Calculated properties

Calculations on a Ga atom (with a share of the trapped electrons; neighbours O at 1.84, 1.85 and 1.89 Å; nearest metal Zn at 2.57 Å; 1.68 Å from the defect) at an O vacancy (charge 0; the missing O was bonded to 1 In, 1 Ga and 1 Zn; nearest metals Zn at 1.4 Å, Ga at 1.7 Å, In at 1.9 Å, Zn at 2.8 Å and Zn at 3.4 Å) in amorphous InGaZnO₄ with a low mass density of 5.53 g cm⁻³ with HSE06 on r²SCAN geometries (remark: such values missed their lab check; a learned potential made the glass) yield a NQCC C_Q for Ga-71 of 21.6 MHz and a η_Q of 0.28.